Computed values

r2SCAN with spin–orbit coupling run on FeNiSn4 (P4/mcc) finished: magnetic anisotropy constant = -0.20 MJ/m³, magnetic anisotropy energy = -0.14 meV per magnetic atom
r2SCAN with spin–orbit coupling run on Gd2Ti2O7 (gadolinium titanium oxide) (C2/m) finished: magnetic anisotropy constant = 0.28 MJ/m³, magnetic anisotropy energy = 0.14 meV per magnetic atom